First-principles data

Calculations on the aqueous species CrO4²⁻ (tetrahedral coordination, spin singlet) with ωB97M-V/SMD//B3LYP-D4 with 12 explicit outer waters yield a mean total intrinsic atomic orbital charge on the outer waters of -0.49 e.
With one-shot HSE06 on r2SCAN+rVV10 orbitals and geometries, we obtain for an isolated slab with 8 metal-atom layers built from bulk ferroelectric Pca21 HfO2 in the (011) orientation (polar axis ∥ c, double-sided HCl adsorption at 1 per 37 Å² per face) (remark: not checked against measurements; includes the effect of the field from its faces' net charge; it may have no barrier to the lower form; only metastable) an excess energy per surface area (mean of both faces, relative to the crystal and free HCl at 0 K) of 0.746 J/m² and an energy relative to the bulk monoclinic (P21/c) phase and free HCl at 0 K of 288.0 meV per cation.
Calculations on ion-pair production in the gas phase (e + Be(OH)2 → Be(OH)⁺ + OH⁻ + e) with ωB97M-V//ωB97X-D3(BJ) (remark: not checked against measurements) yield a thermochemical threshold energy at 0 K of 12.33 eV.
Calculations on a Ga atom (with a share of the trapped electrons; neighbours O at 1.91, 1.92 and 1.93 Å; nearest metal Ga at 2.46 Å; 1.52 Å from the defect) at an O vacancy (charge 0; the missing O was bonded to 3 Ga; nearest metals Ga at 1.5 Å, Ga at 1.6 Å, Ga at 2.2 Å, Ga at 3.5 Å and Ga at 3.9 Å) in amorphous In-Ga oxide (In:Ga = 1:5) with r2SCAN ΔSCF (remark: not checked against measurements; a learned potential made the glass) yield a core-level Ga 2p binding-energy shift (relative to its element's mean in the defect-free film) of -0.60 eV.